LAK on r2SCAN geometries gives an In atom (bonded to 6 O; to 5 O without the defect; 3.64 Å from the defect) at interstitial H (charge +1; as a hydroxyl; nearest metals Zn at 2.3 Å, Zn at 2.3 Å, Zn at 2.5 Å, In at 2.6 Å and Ga at 2.9 Å) in amorphous InGaZnO4 (remark: such values missed their lab check, which had only other elements; a learned potential made the glass) a ¹¹⁵In nuclear quadrupole coupling constant (C_Q) of 413 MHz.

HSE06 on r2SCAN geometries gives an In atom (bonded to 6 O; 3.93 Å from the defect) at interstitial H (charge +1; as a hydroxyl; nearest metals In at 2.6 Å, In at 2.7 Å, In at 2.7 Å, In at 2.8 Å and In at 3.0 Å) in amorphous In-Zn oxide (In:Zn = 5:1) (remark: such values missed their lab check, which had only other elements; a learned potential made the glass) a ¹¹⁵In nuclear quadrupole coupling constant (C_Q) of 238 MHz.

r²SCAN predicts that an In atom (bonded to 5 O; 3.65 Å from the defect) at interstitial H (charge +1; as a hydroxyl; nearest metals Zn at 2.2 Å, Zn at 2.4 Å, Ga at 2.4 Å, Zn at 2.5 Å and Zn at 2.5 Å) in amorphous In-Ga-Zn oxide (In:Ga:Zn = 1:3:2) (remark: such values missed their lab check, which had only other elements; a learned potential made the glass) has a ¹¹⁵In nuclear quadrupole coupling constant (C_Q) of -163 MHz and an asymmetry ηQ of the quadrupole coupling tensor of 0.46.

r²SCAN predicts that an In atom (bonded to 5 O at 2.06 to 2.24 Å) in indium zinc oxide (amorphous, 2 In per 1 Zn) (defect-free, quenched sample 2) (remark: such values missed their lab check, which had only other elements; a learned potential made the glass) has a ¹¹⁵In nuclear quadrupole coupling constant (C_Q) of -81 MHz and an asymmetry ηQ of the quadrupole coupling tensor of 0.22.

LAK on r2SCAN geometries predicts that an In atom (bonded to 6 O; to 5 O without the defect; 3.72 Å from the defect) at an O vacancy holding one H (charge -1; as H on metal; the missing O was bonded to 1 In and 2 Ga; nearest metals Ga at 1.6 Å, Ga at 2.2 Å, In at 2.5 Å, Ga at 2.7 Å and Ga at 3.5 Å) in amorphous 2:3:1 indium-gallium-zinc oxide (remark: such values missed their lab check, which had only other elements; a learned potential made the glass; it may ionize in a larger cell; metals trap two of the electrons, and in HSE06 such forms are almost never as stable as charge +1) has a ¹¹⁵In nuclear quadrupole coupling constant (C_Q) of -105 MHz.

LAK on r2SCAN geometries predicts that an In atom (bonded to 5 O at 2.13 to 2.34 Å) in indium gallium oxide (amorphous, 1 In per 1 Ga) (defect-free, quenched sample 3) (remark: such values missed their lab check, which had only other elements; a learned potential made the glass) has a ¹¹⁵In nuclear quadrupole coupling constant (C_Q) of 282 MHz.

r²SCAN gives an In atom (bonded to 6 O; 3.80 Å from the defect) at an O vacancy holding one H (charge -1; as H on metal; the missing O was bonded to 1 In, 1 Ga and 1 Zn; nearest metals In at 1.7 Å, In at 2.0 Å, In at 2.3 Å, Zn at 2.3 Å and Zn at 3.7 Å) in amorphous 5:1:6 indium-gallium-zinc oxide (remark: such values missed their lab check, which had only other elements; a learned potential made the glass; the structure isn't a minimum in HSE06; metals trap two of the electrons, and in HSE06 such forms are almost never as stable as charge +1; the sign means little, as η is near 1) a ¹¹⁵In nuclear quadrupole coupling constant (C_Q) of 116 MHz and an asymmetry ηQ of the quadrupole coupling tensor of 0.98.

r²SCAN predicts that an In atom (bonded to 6 O; to 5 O without the defect; 2.92 Å from the defect) at interstitial H (charge -1; as a hydroxyl; nearest metals Ga at 2.7 Å, Zn at 2.7 Å, In at 2.9 Å, In at 2.9 Å and In at 3.1 Å) in amorphous In-Ga-Zn oxide (In:Ga:Zn = 2:2:1) (remark: such values missed their lab check, which had only other elements; a learned potential made the glass; metals trap two of the electrons, and in HSE06 such forms are almost never as stable as charge +1) has a ¹¹⁵In nuclear quadrupole coupling constant (C_Q) of -233 MHz and an asymmetry ηQ of the quadrupole coupling tensor of 0.60.

HSE06 on r2SCAN geometries gives an In atom (bonded to 5 O and 1 H; to 6 O without the defect; 1.94 Å from the defect) at an O vacancy holding two H (charge +2; as one H on metal and a hydroxyl; the missing O was bonded to 3 In; nearest metals In at 1.9 Å, In at 2.1 Å, In at 2.3 Å, In at 3.1 Å and Ga at 3.3 Å) in amorphous In-Ga-Zn oxide (In:Ga:Zn = 2:1:1) (remark: such values missed their lab check, which had only other elements; a learned potential made the glass) a ¹¹⁵In nuclear quadrupole coupling constant (C_Q) of 83 MHz.

LAK on r2SCAN geometries predicts that an In atom (bonded to 6 O; 4.00 Å from the defect) at an O vacancy holding two H (charge 0; as two H on metals; the missing O was bonded to 2 In and 2 Zn; nearest metals Zn at 1.9 Å, In at 2.2 Å, Zn at 2.5 Å, In at 2.5 Å and Zn at 3.0 Å) in amorphous In-Ga-Zn oxide (In:Ga:Zn = 3:1:1) (remark: such values missed their lab check, which had only other elements; a learned potential made the glass) has a ¹¹⁵In nuclear quadrupole coupling constant (C_Q) of 142 MHz.

r²SCAN predicts that an In atom (neighbours O at 2.04, 2.11, 2.22 and 2.23 Å; H at 1.84 Å; nearest metal In at 3.14 Å; 1.84 Å from the defect) at an O vacancy holding one H (charge -1; as H on metal; the missing O was bonded to 2 In, 1 Ga and 1 Zn; nearest metals In at 1.8 Å, In at 1.9 Å, In at 2.7 Å, In at 3.3 Å and Ga at 3.6 Å) in amorphous 5:1:3 indium-gallium-zinc oxide (remark: such values missed their lab check, which had only other elements; a learned potential made the glass; it may ionize in a larger cell; metals trap two of the electrons, and in HSE06 such forms are almost never as stable as charge +1) has a ¹¹⁵In nuclear quadrupole coupling constant (C_Q) of 275 MHz and an asymmetry ηQ of the quadrupole coupling tensor of 0.57.

LAK on r2SCAN geometries predicts that an In atom (bonded to 5 O; 3.76 Å from the defect) at an O vacancy holding two H (charge 0; as two H on metals; the missing O was bonded to 4 In; nearest metals In at 2.1 Å, In at 2.1 Å, In at 2.3 Å, In at 2.5 Å and In at 3.5 Å) in indium zinc oxide (amorphous, 1 In per 1 Zn) (remark: such values missed their lab check, which had only other elements; a learned potential made the glass; includes a lasting rearrangement of the glass) has a ¹¹⁵In nuclear quadrupole coupling constant (C_Q) of -391 MHz.

LAK on r2SCAN geometries gives an In atom (bonded to 5 O at 2.02 to 2.22 Å) in amorphous 10:1:1 indium-gallium-zinc oxide (defect-free, quenched sample 2) (remark: such values missed their lab check, which had only other elements; a learned potential made the glass) a ¹¹⁵In nuclear quadrupole coupling constant (C_Q) of -198 MHz.

HSE06 on r2SCAN geometries predicts that an In atom (bonded to 5 O; 3.23 Å from the defect) at interstitial H (charge +1; as a hydroxyl; nearest metals In at 2.9 Å, In at 2.9 Å, In at 2.9 Å, In at 3.1 Å and In at 3.1 Å) in In2O3 in the amorphous state (remark: such values missed their lab check, which had only other elements; a learned potential made the glass) has a ¹¹⁵In nuclear quadrupole coupling constant (C_Q) of -124 MHz.

r2SCAN with semicore states predicts that an In atom (bonded to 5 O at 2.07 to 2.42 Å) in amorphous In-Ga-Zn oxide (In:Ga:Zn = 3:1:2) (defect-free, quenched sample 2) (remark: such values missed their lab check, which had only other elements; a learned potential made the glass) has a ¹¹⁵In nuclear quadrupole coupling constant (C_Q) of -278 MHz.

HSE06 on r2SCAN geometries predicts that an In atom (bonded to 6 O; 3.34 Å from the defect) at interstitial H (charge -1; as H on metal; nearest metals Zn at 1.6 Å, Zn at 1.8 Å, In at 2.9 Å, Zn at 3.0 Å and In at 3.3 Å) in amorphous 1:1:4 indium-gallium-zinc oxide (remark: such values missed their lab check, which had only other elements; a learned potential made the glass; usually not the lowest form at this charge; the sign means little, as η is near 1) has a ¹¹⁵In nuclear quadrupole coupling constant (C_Q) of 287 MHz.

r²SCAN predicts that an In atom (bonded to 6 O; 3.58 Å from the defect) at interstitial H (charge -1; as H on metal; nearest metals In at 1.8 Å, In at 2.2 Å, Ga at 2.3 Å, In at 2.6 Å and Ga at 3.5 Å) in amorphous In-Ga oxide (In:Ga = 2:1) (remark: such values missed their lab check, which had only other elements; a learned potential made the glass; usually not the lowest form at this charge) has a ¹¹⁵In nuclear quadrupole coupling constant (C_Q) of 97 MHz and an asymmetry ηQ of the quadrupole coupling tensor of 0.34.

r²SCAN predicts that an In atom (bonded to 6 O at 2.06 to 2.48 Å) in indium gallium oxide (amorphous, 3 In per 1 Ga) (defect-free, quenched sample 4) (remark: such values missed their lab check, which had only other elements; a learned potential made the glass) has a ¹¹⁵In nuclear quadrupole coupling constant (C_Q) of -225 MHz and an asymmetry ηQ of the quadrupole coupling tensor of 0.74.

LAK on r2SCAN geometries predicts that an In atom (neighbours O at 2.09, 2.18, 2.22, 2.27 and 2.43 Å; H at 1.80 Å; nearest metal In at 3.08 Å; 1.8 Å from the defect) at an O vacancy holding two H (charge +2; as one H on metal and a hydroxyl; the missing O was bonded to 3 In; nearest metals In at 2.1 Å, In at 2.5 Å, Zn at 2.8 Å, In at 2.9 Å and Zn at 3.4 Å) in amorphous 4:2:3 indium-gallium-zinc oxide (remark: such values missed their lab check, which had only other elements; a learned potential made the glass) has a ¹¹⁵In nuclear quadrupole coupling constant (C_Q) of 343 MHz and an asymmetry ηQ of the quadrupole coupling tensor of 0.20.

r²SCAN predicts that an In atom (bonded to 5 O; 3.97 Å from the defect) at an O vacancy holding one H (charge -1; as H on metal; the missing O was bonded to 3 In and 1 Ga; nearest metals Ga at 1.6 Å, In at 1.7 Å, In at 2.3 Å, In at 2.5 Å and Ga at 3.7 Å) in amorphous 3:2:1 indium-gallium-zinc oxide (remark: such values missed their lab check, which had only other elements; a learned potential made the glass; it may ionize in a larger cell; metals trap two of the electrons, and in HSE06 such forms are almost never as stable as charge +1) has a ¹¹⁵In nuclear quadrupole coupling constant (C_Q) of 213 MHz and an asymmetry ηQ of the quadrupole coupling tensor of 0.63.

LAK on r2SCAN geometries gives an In atom (bonded to 5 O; 3.43 Å from the defect) at interstitial H (charge +1; as a hydroxyl; nearest metals Zn at 2.4 Å, Zn at 2.6 Å, Zn at 2.9 Å, In at 2.9 Å and In at 3.4 Å) in amorphous In-Ga-Zn oxide (In:Ga:Zn = 1:1:2) (remark: such values missed their lab check, which had only other elements; a learned potential made the glass) a ¹¹⁵In nuclear quadrupole coupling constant (C_Q) of 264 MHz.